Simulation summary

- the reaction COH* → CO* + H* on Al/Ru-terminated RuAl(110): rev-vdW-DF2 breaking O-H bond distance at the TS 1.32 Å, rigid-slab imaginary frequency at the first-order saddle point, given as a positive number 1555 1/cm, net QTAIM charge on the adsorbate in the transition state -0.53 e, ΔZPE‡ (forward) -0.19 eV
- the reaction CH3CH(CH3)OH* → CH3CH(CH3)O* + H* on Rh(111) precovered with 3.0 PF3 per nm², 1.01 nm² cell: rev-vdW-DF2 breaking O-H bond distance at the TS 1.53 Å, rigid-slab imaginary frequency at the first-order saddle point, given as a positive number 847 1/cm, net QTAIM charge on the adsorbate in the transition state -0.21 e, ΔZPE‡ (forward) -0.24 eV
- elementary step H2O(ad) → OH(ad) + H(ad) on acac-modified Mo(110) (ligand density 2.3 nm⁻²), 1.75 nm² cell, acac: acetylacetonate: rev-vdW-DF2 (remark: the layer has a lower arrangement that the search missed; the barrier may be too high, as the path starts above the reactants' lowest state) breaking O-H bond distance at the TS 1.19 Å, rigid-slab imaginary frequency at the first-order saddle point, given as a positive number 1163 1/cm, net QTAIM charge on the adsorbate in the transition state -0.36 e, ΔZPE‡ (forward) -0.20 eV
- CH3OH* → CH3O* + H*, Ru(10-15), 2.4 Me-amd nm⁻² precoverage, 1.69 nm² cell, Me-amd: N,N'-dimethylacetamidinate: rev-vdW-DF2 breaking O-H bond distance at the TS 1.43 Å, rigid-slab imaginary frequency at the first-order saddle point, given as a positive number 1159 1/cm, net QTAIM charge on the adsorbate in the transition state -0.42 e, ΔZPE‡ (forward) -0.23 eV
- chlorine-assisted abstraction H2O* + Cl* → HCl* + OH* on Ir(111) precovered with 7.8 Cl per nm², 1.03 nm² surface supercell: rev-vdW-DF2 (remark: the barrier may be too high, as the path starts above the reactants' lowest state; the search may have missed a lower arrangement of the layer) breaking O-H bond distance at the TS 1.21 Å, H···Cl distance in the TS geometry (bond making) 1.55 Å, rigid-slab imaginary frequency at the first-order saddle point, given as a positive number 597 1/cm, net QTAIM charge on the adsorbate in the transition state -0.43 e, ΔZPE‡ (forward) -0.17 eV